With r2SCAN, we obtain for the CrB-type YGe(001) surface (Cmcm) an E_vac − EF of 3.17 eV.